DFT results

At the r2SCAN+rVV10 level, the reaction O-SiPh(OMe)2* + H2O → O-SiPh(OH)(OMe)* + MeOH (co-reactant's ligand exchange; following O-H* + SiPh(OMe)3 → O-SiPh(OMe)2* + MeOH; the grafted Si is bonded to one O of the surface) on α-cristobalite SiO2(101) with 4.9 single Si-OH groups per nm² (1.63 nm² cell) (remark: not checked against measurements) shows an adsorption energy before reaction (negative if bound) of -0.80 eV, a reaction energy (from the separated reactants to the separated products) of 0.08 eV, a reaction energy (from the separated reactants to the separated products, at the best site found) of -0.05 eV, a reaction energy (from the separated reactants to the adsorbed products, before desorption) of -0.68 eV and a desorption energy of the gaseous product of 0.76 eV.
At the rev-vdW-DF2//r2SCAN+rVV10 level, the etch step (*Si)2SiCl2 + F2(g) → (*Si)SiCl2F + *SiF (F2 breaking the Si-Si back bond; once the site has reacted with 1 Cl2) on Si(111):Cl with one Cl per top Si (1.15 nm² cell) (remark: not checked against measurements; an adsorbed atom starts beneath the surface; includes the strain of a crowded layer) shows an adsorption energy before reaction (negative if bound) of -0.11 eV and a reaction energy (from the separated reactants to the product, at the best site found) of -7.37 eV.